DFT results

*MoBr3 → *MoBr2 + *Br over Mo(110); harmonic transition-state theory on RPBE//rev-vdW-DF2 (remark: no saddle, as the path falls straight to the products; a reactant or product has no intact minimum; further bonds break past the saddle); log10 of the backward rate constant in s⁻¹ (300 °C, per site at unit coverages) 5.5
reaction Ru(dmbd)(CO)3* + O* → Ru(CO)3* + CH3C(CH2)C(CH2)(CH3)O* on Ru(10-11), dmbd: 2,3-dimethylbutadiene; harmonic transition-state theory on rev-vdW-DF2 (remark: this method missed its lab check on barriers; a ligand is bound by another atom than usual; a much lower path may exist); log10 of the backward rate constant in s⁻¹ (300 °C, per site at unit coverages) 1.2
dissociation of adsorbed SiH2OC(CH3)(CHC(CH3)(O)) into acac* and SiH2* on Rh(111), acac: acetylacetonate; harmonic transition-state theory on r2SCAN+rVV10//rev-vdW-DF2 (remark: the same calculation in rev-vdW-DF2 missed its lab check on barriers; a bond is so stretched that an adsorbate may be little more than its pieces; only an estimate, as no saddle converged; the slab's lower magnetic state isn't used; a reactant or product has no intact minimum); log10 of the backward rate constant in s⁻¹ (300 °C, per site at unit coverages) 5.7